Computed values

According to r²SCAN, B(Si)–Ga(Si) in 4H-silicon carbide (polytype 4H, defect charge 0, Si position with 4-fold C coordination at 1.89-1.90 Å) (remark: such values missed their lab check) has an initial-state chemical shift of the carbon 1s binding energy for one atom 1.2 Å from the centre of the defect, referenced to the perfect lattice of 0.64 eV, an initial-state chemical shift of the carbon 1s binding energy for one atom 2.3 Å from the centre of the defect, referenced to the perfect lattice of 0.05 eV, an initial-state chemical shift of the carbon 1s binding energy, referenced to the perfect host, for the atom with the 3rd highest value among 3 distinct kinds located 2.4 Å from the centre of the defect of -0.31 eV, an initial-state C 1s core-level shift (ΔBE) from pristine bulk for one atom in the shell 2.4 Å from the defect center, ranked 2nd of the shell's 3 site classes by decreasing value of -0.20 eV, an initial-state C 1s core-level binding-energy shift relative to the perfect crystal (single atom 2.4 Å from the defect center, highest value among 3 inequivalent sites at that distance) of 0.15 eV and a mean initial-state Si 2p binding energy shift of 2 atoms at 2.6 Å from the defect centre, relative to the pristine crystal of -0.15 eV.